a-InGaZnO (In:Ga:Zn = 1:2:1), O atom (of a hydroxyl; neighbours Ga at 1.90 Å (which has 4 O), Ga at 1.97 Å (5 O); H at 0.971 Å; 0.97 Å from the defect) at interstitial H (charge +1; as a hydroxyl; nearest metals Ga at 2.4 Å, Ga at 2.4 Å, Zn at 2.4 Å, Ga at 2.7 Å and Zn at 2.8 Å) by LAK with a full core hole on r2SCAN geometries (remark: such values missed their lab check; a learned potential made the glass) → change in oxygen K-edge X-ray absorption onset energy from that of the same atom without the defect 1.59 eV, shift of the intensity-weighted mean energy of the O K-edge absorption vs. the same atom with the defect absent 0.92 eV
a-InGaZnO (In:Ga:Zn = 5:1:3), O atom (neighbours Ga at 1.85 Å (which has 4 O), Zn at 1.97 Å (4 O), In at 2.11 Å (5 O), Zn at 2.46 Å (3 O); 3.19 Å from the defect) at an O vacancy (charge 0; the missing O was bonded to 2 In and 2 Zn; nearest metals Zn at 1.7 Å, Zn at 1.8 Å, In at 2.4 Å, In at 2.7 Å and Zn at 2.7 Å) by r2SCAN with a full core hole (remark: such values missed their lab check; a learned potential made the glass) → change in oxygen K-edge X-ray absorption onset energy from that of the same atom without the defect -0.41 eV, shift of the intensity-weighted mean energy of the O K-edge absorption vs. the same atom with the defect absent 0.02 eV
non-crystalline InGaZnO4, O atom (neighbours Ga at 1.91 Å (which has 4 O), Zn at 1.93 Å (4 O), Zn at 2.13 Å (4 O), In at 2.18 Å (3 O); 2.52 Å from the defect) at an O vacancy (charge 0; the missing O was bonded to 3 In and 1 Zn; nearest metals In at 1.3 Å, In at 2.1 Å, Zn at 2.2 Å, In at 2.9 Å and Ga at 3.0 Å) by r2SCAN with half a core hole (remark: such values missed their lab check; a learned potential made the glass) → change in oxygen K-edge X-ray absorption onset energy from that of the same atom without the defect -0.16 eV, shift of the intensity-weighted mean energy of the O K-edge absorption vs. the same atom with the defect absent -0.24 eV
a-InGaZnO (In:Ga:Zn = 1:3:6), O atom (neighbours Ga at 1.90 Å (which has 4 O), Zn at 1.96 Å (3 O), Zn at 2.03 Å (5 O), Zn at 2.07 Å (3 O); 2.93 Å from the defect) at an O vacancy (charge 0; the missing O was bonded to 1 Ga and 3 Zn; nearest metals Ga at 1.6 Å, Zn at 1.6 Å, Zn at 1.9 Å, Zn at 2.5 Å and Zn at 3.3 Å) by LAK with a full core hole on r2SCAN geometries (remark: such values missed their lab check; a learned potential made the glass) → change in oxygen K-edge X-ray absorption onset energy from that of the same atom without the defect -0.34 eV, shift of the intensity-weighted mean energy of the O K-edge absorption vs. the same atom with the defect absent 0.06 eV
a-InGaZnO (In:Ga:Zn = 1:3:2), O atom (of a hydroxyl; neighbours Zn at 2.00 Å (which has 4 O), Zn at 2.06 Å (4 O), In at 2.26 Å (5 O); H at 1.000 Å; 1.0 Å from the defect) at interstitial H (charge +1; as a hydroxyl; nearest metals Zn at 2.5 Å, In at 2.5 Å, Ga at 2.5 Å, Zn at 2.6 Å and In at 2.7 Å) by LAK with a full core hole on r2SCAN geometries (remark: such values missed their lab check; a learned potential made the glass) → change in oxygen K-edge X-ray absorption onset energy from that of the same atom without the defect 2.21 eV, shift of the intensity-weighted mean energy of the O K-edge absorption vs. the same atom with the defect absent 1.31 eV
amorphous InZnO_x (In/Zn = 1/1), O atom (of a hydroxyl; neighbours Zn at 2.04 Å (which has 4 O), Zn at 2.05 Å (4 O), In at 2.24 Å (6 O); H at 0.970 Å; 0.97 Å from the defect) at interstitial H (charge +1; as a hydroxyl; nearest metals Zn at 2.5 Å, Zn at 2.5 Å, In at 2.8 Å, In at 2.9 Å and In at 3.1 Å) by r2SCAN with half a core hole (remark: such values missed their lab check; a learned potential made the glass) → change in oxygen K-edge X-ray absorption onset energy from that of the same atom without the defect 2.74 eV, shift of the intensity-weighted mean energy of the O K-edge absorption vs. the same atom with the defect absent 1.71 eV
a-InGaZnO (In:Ga:Zn = 1:1:2), O atom (neighbours Ga at 1.82 Å (which has 4 O), Zn at 1.92 Å (4 O), Zn at 1.95 Å (3 O); 3.47 Å from the defect) at an O vacancy (charge 0; the missing O was bonded to 2 In and 2 Zn; nearest metals Zn at 1.7 Å, In at 2.2 Å, In at 2.6 Å, Zn at 3.0 Å and Ga at 3.1 Å) by r2SCAN with a full core hole (remark: such values missed their lab check; a learned potential made the glass) → change in oxygen K-edge X-ray absorption onset energy from that of the same atom without the defect -0.25 eV, shift of the intensity-weighted mean energy of the O K-edge absorption vs. the same atom with the defect absent 0.67 eV
non-crystalline Ga2O3, O atom (neighbours Ga at 1.81 Å (which has 4 O), Ga at 1.81 Å (4 O); 2.89 Å from the defect) at an O vacancy (charge 0; the missing O was bonded to 3 Ga; nearest metals Ga at 1.4 Å, Ga at 1.5 Å, Ga at 2.3 Å, Ga at 3.2 Å and Ga at 3.6 Å) by LAK with a full core hole on r2SCAN geometries (remark: such values missed their lab check; a learned potential made the glass) → change in oxygen K-edge X-ray absorption onset energy from that of the same atom without the defect -0.99 eV, shift of the intensity-weighted mean energy of the O K-edge absorption vs. the same atom with the defect absent -0.48 eV